First-principles data

CdHgSSe (space group Pmm2) by PBE → calculated HOMO-LUMO gap 0.000 eV
SnSi2 (space group P-3m1, no. 164), P-on-Si substitution (PSi) (next to 1 Si and 3 Sn), 1 out of 16 by rSCAN → calculated HOMO-LUMO gap 0.000 eV
SnSb2Te4 (space group R-3m, no. 166), Br-on-Te substitution (BrTe) (6-fold site), 1 out of 16 by rev-vdW-DF2 → calculated HOMO-LUMO gap 0.000 eV
Ga5AlPAs5 (space group Pm, no. 6), neutral As-on-Ga antisite (AsGa) (site 5 of 5), 24-atom simulation cell by PBE+D3(BJ) → calculated HOMO-LUMO gap 0.000 eV
chalcopyrite CuGaTe2 (space group I-42d), neutral Li interstitial, 32-atom cell by PBE → calculated HOMO-LUMO gap 0.000 eV
TlGaSSe (space group P3m1, no. 156) by PBE+D3(BJ) → calculated HOMO-LUMO gap 0.000 eV
AgBiS (space group Pnma, no. 62), Cl-on-S substitution (ClS), 1 out of 8 by LDA → calculated HOMO-LUMO gap 0.000 eV
Ga3AlO6 (space group R3), N substituting for O (site 1 of 2), 16.7% N by HSE06@PBE → calculated HOMO-LUMO gap 2.042 eV, cell spin magnetic moment 1 μB, largest on-site spin moment 0.278 μB
cubic perovskite BaZrO3, As-on-O substitution (AsO), 4.17% As doping by PBE0@PBE → calculated HOMO-LUMO gap 1.823 eV, cell spin magnetic moment 1 μB, largest on-site spin moment 0.259 μB
Si3Ge2Sn (space group P3m1, no. 156), Bi-on-Ge substitution (BiGe) (next to 4 Si), ε_biaxial = +1%, strain plane (0001) in the ordered-cell basis, doping level 1/8 by MS2 → calculated HOMO-LUMO gap 0.000 eV
PbSnSSe (space group R3m, no. 160) by rev-vdW-DF2 → calculated HOMO-LUMO gap 0.154 eV
CdHg4S5 (space group Imm2, no. 44), As-on-S substitution (AsS) (next to 2 Cd and 2 Hg), 20% As doping by r2SCAN → calculated HOMO-LUMO gap 0.000 eV
SrB6 (space group Pm-3m, no. 221) by PBEsol → calculated HOMO-LUMO gap 0.000 eV
α-NaAlO2, neutral H interstitial (H_i), 52-atom simulation cell by LDA → calculated HOMO-LUMO gap 1.210 eV
In7GaN8 (space group P3m1, no. 156), Pb-on-In substitution (PbIn) (site 5 of 7), 4.76% Pb doping by PBEsol → calculated HOMO-LUMO gap 0.000 eV
In3GaAs4 (space group P-43m), neutral Ga vacancy, 32-atom cell by PBE+D3 → calculated HOMO-LUMO gap 0.000 eV
InGa2N3 (space group P3m1), Ge substituting for Ga (site 2 of 4), 1 in 12 by r2SCAN → calculated HOMO-LUMO gap 0.000 eV
BaAg2SnSe4 (space group I222, no. 23), neutral Ag-on-Sn antisite (AgSn), 32-atom simulation cell by B3LYP → calculated HOMO-LUMO gap 0.907 eV, cell spin magnetic moment 1 μB, largest on-site spin moment 0.155 μB
cubic BaSnO3 (space group Pm-3m, no. 221), Fe-on-Sn substitution (FeSn), 25% Fe doping by LAK → calculated HOMO-LUMO gap 0.000 eV
PbAl2SnO6 (space group R3, no. 146), neutral Sn vacancy (VSn), 40-atom simulation cell by HSE06@PBE → calculated HOMO-LUMO gap 0.971 eV
T2-MgAl2C2, Sn-on-Al substitution (SnAl), 1 out of 12 by PBE0 → calculated HOMO-LUMO gap 0.000 eV, cell spin magnetic moment 1 μB, largest on-site spin moment 0.111 μB
Ge2BiSb3Te8 (space group Pm), neutral Sb-on-Ge antisite (site 1 of 2), 28-atom cell by LAK → calculated HOMO-LUMO gap 0.000 eV
HfSiC2 (space group R3m, no. 160), In-on-Si substitution (InSi), 1 out of 7 by PBEsol0 → calculated HOMO-LUMO gap 0.000 eV
Al6GaBP8 (space group I-4m2, no. 119), neutral Al-on-P antisite (AlP) (next to 1 B), 32-atom simulation cell by r2SCAN+D4 (remark: doubtful: the moment doesn't fit the electron count, so bands are partly filled on this k-mesh) → calculated HOMO-LUMO gap 0.000 eV
Te2Se (space group C2), Br substituting for Se, 1 in 8 by PBEsol → calculated HOMO-LUMO gap 0.000 eV
SnSi4C5 (space group P3m1, no. 156), neutral Sn vacancy (VSn), 40-atom simulation cell by RPBE (remark: doubtful: the moment doesn't fit the electron count, so bands are partly filled on this k-mesh) → calculated HOMO-LUMO gap 0.000 eV
SnSi5Ge6 (space group P3m1, no. 156), C-on-Ge substitution (CGe) (site 1 of 6), 1 out of 24 by GFN1-xTB (tight binding) → calculated HOMO-LUMO gap 0.000 eV
Ge7Si3 (space group Cm, no. 8), Al-on-Si substitution (AlSi) (site 2 of 3), 1 out of 9 by PBEsol → calculated HOMO-LUMO gap 0.000 eV
InSe (space group Pnnm, no. 58), Cl-on-Se substitution (ClSe), 1 out of 16 by optB88-vdW (remark: doubtful) → calculated HOMO-LUMO gap 0.000 eV
WMoSi4 (space group P2, no. 3), Ga-on-Si substitution (GaSi) (site 4 of 8), 1 out of 24 by rev-vdW-DF2 → calculated HOMO-LUMO gap 0.000 eV
half-Heusler TaRuSb, neutral Ta self-interstitial (Ta_i), 24-atom simulation cell by RPBE (remark: doubtful: the moment doesn't fit the electron count, so bands are partly filled on this k-mesh) → calculated HOMO-LUMO gap 0.000 eV
Ga4Te2SeS (space group P3m1, no. 156), Si-on-Ga substitution (SiGa) (site 3 of 8), 4.17% Si doping by PBE+D3(BJ) → calculated HOMO-LUMO gap 0.000 eV